Calculations on In2AlAs2Sb (P3m1) with r2SCAN yield an atomic volume of 28.7 Å3/atom.
Calculations on MnRu (Pm3̄m, No. 221) with LDA yield a magnetic moment of 1.51 μB/atom.
Calculations on Li2NaAs (Fm-3m) with HSE06+D3(BJ) yield a calculated energy band gap of 1.83 eV.
With PBE, we obtain for a free-standing 2D crystal of MoSnSe₄ (uniaxial strain ε_yy = +1.6%, y in-plane and ⊥ shortest lattice vector) a work function Φ of 5.29 eV.